Simulation summary

PBEsol predicts that a single Ir adatom on Rh(111) under 1.5% of biaxial compression (remark: functionals disagree on its spin) has an adatom–Rh bond length (shortest) at the lowest-barrier diffusion transition state of 2.37 Å, a z_TS − z_top(clean) for the lowest-barrier hop of 1.90 Å, a Bader charge at the saddle point of the lowest-barrier hop of -0.12 e and an adatom local spin magnetic moment, magnitude, by Hirshfeld analysis at the saddle of the minimum-barrier hop of 0.00 μB.